Q: What does r²SCAN give for MgNb2Si2 (space group P4/mbm)?
A: The calculated VBM–CBM gap is 0.00 eV.

Q: What does DFT-LDA give for vacancy-ordered double perovskite Cs2TiBr6 (fixed Cs2ZrBr6 cell)?
A: The ε∞ (isotropic average) is 3.754, the isotropically averaged refractive index n(λ → ∞) is 1.938 and the birefringence (ne − no) is 0.000.